First-principles data

1. monoclinic hafnium oxide, F$_{\mathrm{O}}$–Sc$_{\mathrm{Hf}}$ pair, charge -1, spin 1/2, on the O site with 3 Hf at a mean 2.08 Å, about C1 symmetry, nucleus: Hf with 6 O at 2.07 to 2.28 Å and 1 F at 2.19 Å, with the most spin: HSE net spin on the atom (in its Voronoi cell) 0.278 electrons, net s spin on the atom (in its PAW sphere) 0.002 electrons, net p spin on the atom (in its PAW sphere) 0.003 electrons, net d spin on the atom (in its PAW sphere) 0.244 electrons
2. 4H-silicon carbide, Ti$_{\mathrm{Si}}$–N$_{\mathrm{i}}$ pair, 4H polytype, charge 0, spin 1/2, on the quasi-cubic site of Si, about Cs symmetry, nucleus: Ti with 1 N at 1.92 Å and 4 C at 2.01 to 2.06 Å, part of the defect, 1.92 Å from the atom with the most spin: HSE net spin on the atom (in its Voronoi cell) -0.015 electrons, net s spin on the atom (in its PAW sphere) -0.001 electrons, net p spin on the atom (in its PAW sphere) -0.001 electrons, net d spin on the atom (in its PAW sphere) -0.015 electrons